First-principles data

Formula; Symmetry; System; Functional; Remark; Result
SiMe4 adsorbed on amorphous SiO2 with 4.1 OH per nm²; -; coverage 0.69 per nm², intact; ωB97M-V//r²SCAN+rVV10; "the same calculation in r2SCAN+rVV10 missed its lab check; one small patch, and a learned potential made the glass; the surface is metastable, as it has a lower form"; adsorption energy, negative when adsorption is favourable -0.66 eV
HBr-adsorbed rutile TiO2(110) (surface density 2.6 HBr nm⁻², no preadsorbed species); -; 1.15 nm² cell; RPBE//r²SCAN+rVV10; sensitive to the slab's thickness; E_vac(modified) − E_vac(unmodified), each relative to the potential deep in the slab 0.50 eV
a parallel bilayer of HfSe2 on ZrSe2 midway between AbC AbC and AbC BcA stacking; -; sites lettered from the bottom, anions in capitals, strained to a common lattice; HSE06-D3(BJ) on r²SCAN+rVV10 geometries; not checked against measurements; electrostatic potential step Δφ across the slab (vacuum above minus below) 23.4 mV
CoSi; P2_13, no. 198; freestanding 0.44-nm-thick (100)-oriented thin film, 8 atomic layers, both faces Co/Si-terminated and cut 1.32 Å above the next Co/Si layer, 300 K, current along the more conductive in-plane <100> axis; RPBE on rescaled r²SCAN geometries; "not checked against measurements; functionals differ widely on its moments"; "ballistic conductance per unit width 3.05 G₀/nm; ballistic conductance per unit area 0.530 ×10¹⁵ S/m²; area-normalized ballistic conductance relative to bulk 7.04; (σ/τ)/(σ/τ)_bulk at equal constant τ 8.66; G↑/(G↑ + G↓) in the ballistic limit (↑ = majority spin) 53 %"